DFT results

compound; space group; functional; E_f [eV atom⁻¹]
LaGa2Ge2; P-3m1; r2SCAN; -0.49
HgMg4O6Zn; C2/m; r2SCAN+D3(BJ)-ATM; -2.24